First-principles data

At the r²SCAN level, TaNbC₂ (space group #174) (under an applied pressure of 2.5 GPa) shows an electronic density of states near the Fermi level (within about 0.4 eV) of 0.464 states/eV per atom. At the rVV10 level, SnCdSSe (space group #26) (using the SnGeSSe cell parameters) shows an electronic density of states near the Fermi level (within about 0.4 eV) of 0.178 states/eV per atom and an ω_max(Γ) of the simulation cell of 251.3 cm^-1. At the rev-vdW-DF2 level, SnHf₃Se₂Te₆ (space group #156) shows an electronic density of states near the Fermi level (within about 0.4 eV) of 0.497 states/eV per atom. At the GGA-PBE level, MnPO₄ (space group #63) (+2% equibiaxial strain in (001), other strain components zero) shows an electronic density of states near the Fermi level (within about 0.4 eV) of 0.133 states/eV per atom, a DOS spin polarization near E_F of 99.97 %, a maximum local spin moment of 3.687 μ_B, an E(ε) − E(0) of 6.420 meV per atom and a mean in-plane stress (negative in compression) of 4.942 GPa. At the LDA level, Y₄Al₄Ge₃Si (space group #38) (biaxial ε_∥ = +3%, (001) plane) shows an electronic density of states near the Fermi level (within about 0.4 eV) of 0.312 states/eV per atom, an E(ε) − E(0) of 19.05 meV per atom and a mean in-plane stress (negative in compression) of 5.025 GPa. At the LDA level, TiTa₃Co₈ (space group #156) (under uniaxial strain of +1.5% in the [0001] direction) shows an electronic density of states near the Fermi level (within about 0.4 eV) of 1.402 states/eV per atom, an E(ε) − E(0) of 2.823 meV per atom and a σ_uniaxial (tensile > 0) of 5.427 GPa. At the SCAN level, Zr₃TaS₈ (space group #10) (using the Zr₃TaSe₈ cell parameters) (remark: doubtful: the average over energy may be far from the value at the Fermi level itself, and can even change the other way) shows an electronic density of states near the Fermi level (within about 0.4 eV) of 0.309 states/eV per atom. At the r2SCAN+D3(BJ)-ATM level, Ti₅MoIr₆ (space group #6) (biaxial ε_∥ = +1.5%, (010) plane) shows an electronic density of states near the Fermi level (within about 0.4 eV) of 0.641 states/eV per atom.